DFT results

Formula, Symmetry, Theory, Mean atomic volume [Å^3/atom]
Ru2O5, #12, r2SCAN, 12.6
BaCu3In, #107, PBEsol, 20.7